Computed values

* 4H-SiC (P63mc), W on C's site, on the 2b site with 4 Si neighbours at a mean 1.88 Å: hybrid DFT (HSE06) nearest-neighbour W–Si distance, charge state 0 2.21 Å, distance of the W atom from the lattice site, charge 0 1.07 Å, nearest-neighbour W–Si distance, charge state -1 2.25 Å, distance of the W atom from the lattice site, charge -1 1.09 Å